Computed values

| Compound | Symmetry | Case | Functional | Remark | Result |
|---|---|---|---|---|---|
| Ti2NbCo6Ni3 | R3m | +1% biaxial strain in the (11-20) plane, other dimensions held | HSE06 hybrid DFT | - | strain energy 3.880 meV/atom; mean biaxial stress (tension positive) 5.363 GPa |
| C12H8AuN5O3 | C2 | -0.75% biaxial strain in the (001) plane | rVV10 | - | strain energy 0.222 meV/atom; mean biaxial stress (tension positive) -0.304 GPa |
| tetradymite-type Sb2SeTe2 | R-3m | -3% biaxial strain in the (11-20) plane, other dimensions held | rev-vdW-DF2 | - | strain energy 16.79 meV/atom; mean biaxial stress (tension positive) -3.196 GPa |
| SrMoO3 | Imma | +1.6% biaxial strain in the (001) plane, other dimensions held | PET-OMAD-S (machine-learned potential) | - | strain energy 8.153 meV/atom; mean biaxial stress (tension positive) 6.373 GPa |
| Cr3Fe | Cmcm | -2.4% biaxial strain in the (001) plane, other dimensions held | PET-OMat-S (machine-learned potential) | - | strain energy 19.64 meV/atom; mean biaxial stress (tension positive) -12.33 GPa |
| Rb2MgCdF6 | Fm-3m | -1% biaxial strain in the (001) plane | SevenNet-l3i5+D3(BJ) (machine-learned potential) | - | strain energy 1.345 meV/atom; mean biaxial stress (tension positive) -1.419 GPa |
| CaPdBN | P4/nmm | +3% biaxial strain in the (110) plane, other dimensions held | r2SCAN meta-GGA | doubtful | strain energy 22.36 meV/atom |
| ordered In0.4Ga0.6P | Cm | -1.2% uniaxial strain along [010] | GFN1-xTB (tight binding) | - | strain energy 1.010 meV/atom; stress along the uniaxial loading direction (positive for tension) -1.147 GPa |
| ordered Ge0.6Sn0.4Se0.2Te0.8 | Imm2 | +1% biaxial strain in the (001) plane | DFT (PBEsol) | - | strain energy 1.697 meV/atom; mean biaxial stress (tension positive) 1.064 GPa |
| ordered In0.4Ga0.6P0.8Sb0.2 | Cm | +1.2% uniaxial strain along [010] | PET-OMat-S (machine-learned potential) | - | strain energy 0.939 meV/atom; stress along the uniaxial loading direction (positive for tension) 1.025 GPa |
| SrIrNi | Imma | -1.6% uniaxial strain along [100] | PET-OMat-S (machine-learned potential) | - | strain energy 2.599 meV/atom; stress along the uniaxial loading direction (positive for tension) -2.887 GPa |
| HfGa2-type TiAl2 | - | -2.4% biaxial strain in the (100) plane | MACE-MPA-0 (machine-learned potential) | - | strain energy 11.76 meV/atom; mean biaxial stress (tension positive) -5.173 GPa |
| Mg3Pd4Ga2 | P-3m1 | -2.4% biaxial strain in the (0001) plane | r²SCAN+SOC | doubtful | strain energy 13.92 meV/atom |
| Zr2W2N3 | C2/m | +0.8% uniaxial strain along [100] | PET-OMat-S (machine-learned potential) | - | strain energy 0.664 meV/atom; stress along the uniaxial loading direction (positive for tension) 2.136 GPa |
| Cd4Zn2S3Te3 | Cm | -1% biaxial strain in the (001) plane | Stillinger-Weber (force field) | - | strain energy 1.920 meV/atom; mean biaxial stress (tension positive) -1.156 GPa |
| Ru2IrO6 | P-3m1 | +1.6% biaxial strain in the (0001) plane | r2SCAN meta-GGA | doubtful | strain energy 7.471 meV/atom |
| hexagonal-diamond Ge | P63/mmc | +1.5% shear strain between [0001] and [1-100] | MACE-MPA-0 (machine-learned potential) | - | strain energy 0.688 meV/atom; shearing stress (τ) 0.621 GPa |
| NbTiMoS6 | P3m1 | +1% biaxial strain in the (0001) plane | r²SCAN+D3(BJ) | - | strain energy 2.881 meV/atom; mean biaxial stress (tension positive) 2.469 GPa |
| Nb5Ru | P4/mmm | -2% biaxial strain in the (001) plane | MACE-MPA-0 (machine-learned potential) | - | strain energy 16.86 meV/atom; mean biaxial stress (tension positive) -7.857 GPa |
| Pb4SnSe3Te2 | I4mm | +1% biaxial strain in the (001) plane | GFN1-xTB (tight binding) | - | strain energy 4.805 meV/atom; mean biaxial stress (tension positive) 2.810 GPa |
| PdCu2Al3 | P4/mmm | -1.6% biaxial strain in the (001) plane | DFT (PBEsol) | doubtful | strain energy 1.960 meV/atom |
| Pb2ZrSnO6 | Pm | +0.75% biaxial strain in the (001) plane | SevenNet-l3i5 (machine-learned potential) | - | strain energy 1.025 meV/atom; mean biaxial stress (tension positive) 1.482 GPa |
| C4N5Se3 | P-1 | -1% biaxial strain in the (001) plane | r²SCAN+rVV10 | - | strain energy 0.514 meV/atom; mean biaxial stress (tension positive) -0.597 GPa |
| Zr3AlO | Cmcm | +1.5% biaxial strain in the (001) plane, other dimensions held | SevenNet-l3i5 (machine-learned potential) | - | strain energy 7.339 meV/atom; mean biaxial stress (tension positive) 4.347 GPa |
| RbLiSe | P4/nmm | +2.4% uniaxial strain along [100] | DFT (PBEsol) | - | strain energy 1.696 meV/atom; stress along the uniaxial loading direction (positive for tension) 0.905 GPa |
| Mn2FeCoNi2 | P3m1 | +3% shear strain between [11-20] and [1-100] | MEAM (force field) | - | strain energy 2.024 meV/atom; shearing stress (τ) 1.854 GPa |
| ordered Sn0.2Ge0.8Se | Immm | +1% uniaxial strain along [001] | DFT (PBEsol) | - | strain energy 0.561 meV/atom; stress along the uniaxial loading direction (positive for tension) 0.847 GPa |
| ordered Mg0.25Cd0.25Zn0.25Hg0.25Te | Pmm2 | +2% uniaxial strain along [010] | PET-MAD-S 1.6 (machine-learned potential) | - | strain energy 1.715 meV/atom; stress along the uniaxial loading direction (positive for tension) 0.821 GPa |
| FeCoB2 | Amm2 | +3% biaxial strain in the (100) plane, other dimensions held | DFT (PBEsol) | doubtful | strain energy 25.68 meV/atom |
| Rb2Pt3S4 | Fmmm | -1% biaxial strain in the (001) plane | MACE-MPA-0 (machine-learned potential) | doubtful: it relaxed to a cell whose proportions differ from the given one's by over 8% | strain energy 1.388 meV/atom; mean biaxial stress (tension positive) -0.870 GPa |
| HgMg2S2Te | P3m1 | -0.5% uniaxial strain along [0001] | revTPSS | - | strain energy 0.115 meV/atom; stress along the uniaxial loading direction (positive for tension) -0.268 GPa |
| BaCaCdSb2 | Cmc21 | +3% uniaxial strain along [100] | r2SCAN meta-GGA | - | strain energy 5.910 meV/atom; stress along the uniaxial loading direction (positive for tension) 1.889 GPa |